{"compound": "Br₂Fe₂S", "space_group": "#5", "method": "r2SCAN", "magnetization M [μ_B/atom]": 0.00}